First-principles data

Ca$_6$Sn$_2$NF (space group Fm$\bar{3}$m, cubic), (110) slab by r2SCAN → surface energy per unit area 0.91 J m-2
CuGaSi$_2$As$_4$ (space group I$\bar{4}$2m, tetragonal), (102) slab by r2SCAN → surface energy per unit area 0.74 J m-2
ZnRh2O4 (space group Fd-3m), (111) surface by r2SCAN (remark: may be polar) → surface energy per unit area 1.82 J m-2
Pt5SbSe3 (space group Pc), (10-2) surface by r2SCAN → surface energy per unit area 0.71 J m-2
CoSbTe (space group P213), (211) surface, no spin by r2SCAN (remark: may be polar) → surface energy per unit area 1.00 J m-2
TlGeTe2 (space group P21/c), (010) surface by r²SCAN+rVV10 → surface energy per unit area 0.31 J m-2
Tl2NiAs4Se8 (space group P-1), (011) surface, no spin by r²SCAN+rVV10 → surface energy per unit area 0.19 J m-2
Ba4AgHgGeAs (space group P4/mmm), (101) surface by r²SCAN+rVV10 → surface energy per unit area 0.61 J m-2
InBi (space group P-6m2), (30-31) surface by PBEsol → surface energy per unit area 0.33 J m-2
D019 Ti$_3$Al, (20$\bar{2}$1) slab by r2SCAN → surface energy per unit area 2.12 J m-2
Ba$_3$Ti$_3$O$_6$(BO$_3$)$_2$ (space group P31m, trigonal), (10$\bar{1}$0) slab by r2SCAN → surface energy per unit area 1.00 J m-2
FeAl$_4$N$_5$ (space group I$\bar{4}$, tetragonal), (121) slab by r2SCAN (remark: may be polar) → surface energy per unit area 2.64 J m-2